Computed values

| crystal | case | theory | remark | result |
|---|---|---|---|---|
| P overlayer of adatoms on Al-terminated RuAl(100) | 1.07 nm² cell | optB88-vdW//rev-vdW-DF2 | not checked against measurements; at best metastable in rev-vdW-DF2 | ΔEf per adsorbate at 14.9 nm^-2 vs. PH3(g) and H2(g), mean -0.35 eV |
| atomic Si adlayer on Ru(10-15) | 1.35 nm² cell | RPBE//rev-vdW-DF2 | - | ΔEf per adsorbate at 14.8 nm^-2 vs. SiH4(g) and H2(g), mean -0.94 eV |
| an adlayer of atomic Br on W(110) | 1.14 nm² cell | RPBE//rev-vdW-DF2 | - | E_f per adsorbate at 8.8 nm⁻² (average, referenced to Br2(g)) -1.66 eV; E_f per adsorbate at 10.5 nm⁻² (average, referenced to Br2(g)) -1.36 eV |
| an adlayer of atomic I on Si-terminated PtSi(011) (axes b < a < c) | 1.58 nm² cell | rev-vdW-DF2 | not checked against measurements; lies above a mixture of thinner and denser layers in rev-vdW-DF2 | E_f per adsorbate at 8.9 nm⁻² (average, referenced to I2(g)) -0.91 eV |